Simulation summary

At the r²SCAN level, Mg2CdZnS4 (space group Pmn21) shows a net moment of 0.00 μB/atom.

At the HSE level, orthorhombic calcium hafnate shows a net moment of 0.00 μB/atom.

According to OFR2, Fe8Al (space group I4/mmm, #139) has a net moment of 1.85 μB/atom.

At the r2SCAN+rVV10 level, Sc2CuGa3 (space group Pmm2, #25) shows a net moment of 0.00 μB/atom.

At the r²SCAN level, ScRh3Sb (space group I4mm, #107) shows a net moment of 0.00 μB/atom.

According to r²SCAN, Ta4SiC2 (space group Cmcm, #63) has a net moment of 0.00 μB/atom.

According to r²SCAN, lead bismuth niobate (space group Cmc21, #36) has a net moment of 0.00 μB/atom.

At the r²SCAN level, CuGaTe2 (space group P-4m2) shows a net moment of 0.00 μB/atom.